We ran r²SCAN on As on Ga's site at the Ga core of the 30° Shockley partial in GaAs (space group F-43m) (Burgers vector 1/6⟨112⟩, line along ⟨110⟩, glide plane (111), core structure: glide set, with its core atoms paired along the line, one defect per 16.0 Å of line) (remark: not checked against measurements; includes the potential of a charged line, which depends on the cell) and found that its core-site defect level (+2/+1) above bulk Ev is 0.63 eV and its core-site defect level (+1/0) above bulk Ev is 0.84 eV.
When O_C at the Si core of the 30° Shockley partial dislocation in SiC (space group F-43m) (Burgers vector 1/6⟨112⟩, line along ⟨110⟩, glide plane (111), core structure: glide set, with its core atoms paired along the line, one defect per 12.3 Å of line) is calculated with r²SCAN (remark: not checked against measurements), the core-site defect level (+2/+1) above bulk Ev is 1.20 eV, the core-site defect level (+1/0) above bulk Ev is 1.24 eV, the ε(+2/+1) − E_VBM in the bulk is 1.43 eV and the ε(+1/0) − E_VBM in the bulk is 1.69 eV.
We ran r²SCAN on Mg interstitial at a threading edge dislocation in GaN (space group P6_3mc) (Burgers vector 1/3⟨11-20⟩, line along [0001], glide plane (1-100), core structure: 8 ring, one defect per 10.4 Å of line) (remark: not checked against measurements) and found that its core-site defect level (+2/0) above bulk Ev is 0.98 eV, its core-site defect level (0/-1) above bulk Ev is 1.68 eV and its core-site defect level (-1/-2) above bulk Ev is 1.81 eV.
When 30° Shockley partial dislocation with an F interstitial in Si (space group Fd-3m) (Burgers vector 1/6⟨112⟩, line along ⟨110⟩, glide plane (111), core structure: glide set, with its core atoms paired along the line, one defect per 15.4 Å of line) is calculated with r²SCAN (remark: not checked against measurements), the core-site defect level (+1/-1) above bulk Ev is 0.27 eV and the ε(+1/-1) − E_VBM in the bulk is 0.56 eV.